Calculated properties

## SnGe5N8 (#82), neutral Sn-on-Ge antisite defect (site 2 of 2), 28 atoms per supercell, pure elements as reference
r2SCAN meta-GGA results
formation energy: 0.51 eV

## Al5PAs2Sb2 (#160), neutral Sb-on-P antisite defect, 70 atoms per supercell, pure elements as reference
PET-OMat-S (machine-learned potential) results
formation energy: 0.64 eV

## LaRhPdSi2 (I-4m2), neutral Si interstitial, 25-atom cell, from the pure elements
TM results
remark: doubtful: it includes the strain energy of another functional's geometry
formation energy: 2.14 eV

## LaYInGa (#99), neutral vacancy on the Y sublattice, 32 atoms per supercell, pure elements as reference
r²SCAN+D3(BJ)-ATM+SOC results
remark: doubtful: it includes the strain energy of another functional's geometry
formation energy: 1.72 eV